First-principles data

formula & case & theory & remark & result \\
\hline
p(2×2) asymmetric-dimer reconstruction of clean Ge(100) & surface Ge atom (bonded to H and 3 Ge; 0.4 Å below the adsorbate-free surface's top heavy atom) beside reacted HBr (split into Br (on Ge) and H (on Ge)), coverage = 0.78/nm2 & r2SCAN+rVV10 & other products may be lower & germanium–hydrogen bond length 1.54 angstrom; length of the shortest germanium–germanium bond 2.45 angstrom; maximum Ge–Ge bond length 2.51 angstrom \\
Si$_{0.5}$Ge$_{0.5}$(100) surface with OH bound to the Si atom and H to the Ge atom of each dimer, on alternating sides of the row & surface Ge atom (bonded to H and 2 Ge, and to In of the adsorbate; 1.3 Å below the adsorbate-free surface's top heavy atom) beside reacted InMe3 (split into C2H6In (on Ge and O) and CH3 (on Si)), coverage = 0.82/nm2 & r2SCAN+rVV10 & one random arrangement of the alloy; other products may be lower & germanium–hydrogen bond length 1.56 angstrom; length of the shortest germanium–germanium bond 2.46 angstrom; maximum Ge–Ge bond length 2.49 angstrom; interatomic distance of the Ge-In bond (substrate to adsorbate) 2.67 angstrom \\
bare Ir(111) & Ge atom (in GeH; bonded to H, and to 3 Ir of the surface) of reacted GeH4 (split into GeH (on Ir) and 3 × H (on Ir)), coverage 0.98 per nm² & r2SCAN+rVV10 & other products may be lower & germanium–hydrogen bond length 1.52 angstrom; minimum adsorbate–substrate bond length d(Ge–Ir) 2.38 angstrom; longest Ge–Ir(surf) bond length 2.43 angstrom; vertical distance above the highest heavy atom of the adsorbate-free surface 1.9 angstrom \\